Computed values

Task: estimate the r2SCAN+rVV10 result for an unsupported 8-cation-layer (011) slab cleaved from ferroelectric o-Hf0.5Zr0.5O2 (Pca21) (polar axis c, Hf and Zr in alternate planes, at +1.5% biaxial strain, with 1 × (OH⁻ added on the positive face and H⁺ added on the negative face) per 39 Å² cell) (remark: not checked against measurements).
Answer: mean bond distance from O to its 2 nearest-neighbor cations at the surface the polarization points toward 1.99 Å, ⟨q_Bader⟩ of O_2c at the positive polar surface -1.26 e, mean bond distance from O to its 3 nearest-neighbor cations at the surface the polarization points toward 2.12 Å, ⟨q_Bader⟩ of O_3c at the positive polar surface -1.30 e, ⟨d(M–OH)⟩ for OH bound to 1 cation on the P+ face 1.94 Å and average QTAIM charge of OH with 1 cation neighbor at the surface with positive polarization charge -0.63 e